Simulation summary

## Mg₃AgZn₈ (No. 156)
r2SCAN results
absorption of a small sphere in water (400 to 700 nm): 7.2 μm²/μm³
absorption of a small sphere in water (700 to 1350 nm): 2.6 μm²/μm³

## EuRu₂Si₂ (No. 139)
r2SCAN results
absorption of a small sphere in water (400 to 700 nm): 18 μm²/μm³
absorption of a small sphere in water (700 to 1350 nm): 7.6 μm²/μm³

## CaRh₃P₂ (No. 12)
r2SCAN results
absorption of a small sphere in water (400 to 700 nm): 16 μm²/μm³
absorption of a small sphere in water (700 to 1350 nm): 4.5 μm²/μm³

## SrAsP₂ (No. 12)
r2SCAN results
absorption of a small sphere in water (400 to 700 nm): 7.4 μm²/μm³
absorption of a small sphere in water (700 to 1350 nm): 1.8 μm²/μm³

## Ti₃NbAu₂C₂ (No. 156)
r2SCAN results
absorption of a small sphere in water (400 to 700 nm): 15 μm²/μm³
absorption of a small sphere in water (700 to 1350 nm): 5.2 μm²/μm³

## Pd₆Sn₂Sb (No. 189)
r2SCAN results
absorption of a small sphere in water (400 to 700 nm): 21 μm²/μm³
absorption of a small sphere in water (700 to 1350 nm): 5.2 μm²/μm³

## Ti₃C₂O (No. 12)
r2SCAN results
absorption of a small sphere in water (400 to 700 nm): 18 μm²/μm³
absorption of a small sphere in water (700 to 1350 nm): 10 μm²/μm³

## Mg₆Pd₂Au (No. 136)
r2SCAN results
absorption of a small sphere in water (400 to 700 nm): 21 μm²/μm³
absorption of a small sphere in water (700 to 1350 nm): 2.4 μm²/μm³